Calculated properties

Compound; Space group; System; Functional; Remark; Result
orthorhombic BaSrGaGe; Amm2; -; PET-OMat-S (machine-learned potential); -; K0 26 GPa
orthorhombic InGaS2; Pmn21; under uniaxial strain of -0.8% in the [010] direction; DFT-PBEsol; "doubtful: it relaxed to a cell whose proportions differ from the given one's by over 8%; without LO-TO splitting"; highest-frequency Γ mode without LO–TO splitting 358 1/cm